Simulation summary

Crystal, Space group, Case, Theory, Remark, Result
CsInOS, "Pmm2, #25", at p = 1.5 GPa, PBE, -, atomic volume 26.8 A^3/atom
SiO₂, "Ima2, #46", -, PBEsol, doubtful, harmonic mean of the directional hole effective masses 3.691 m_0
NaMnBi, "P4/nmm, #129", under biaxial strain of +0.75% in the (110) plane, PBE, -, net magnetic moment μ 0.00 μB per atom
Th₃B₂C₃, "P2/m, #10", -, r2SCAN, -, electronic DOS in a window of about ±0.2 eV centered on the Fermi energy 0.312 states/eV per atom
Sc₂GeSiO₇, "Cm, #8", -, LDA, -, E_f -3.24 eV per atom
Co₄NiAl₅, "P4/m, #83", under biaxial strain of -1.2% in the (001) plane, MEAM (force field), -, atomic volume 11.6 A^3/atom
TlRbAu₂O₄, "Amm2, #38", -, PBEsol, -, electron band mass 0.89 m_0
MgCdSSe, "R3m, #160", +2.25% [112̄0] uniaxial strain, PBEsol, -, electron band mass 0.15 m_0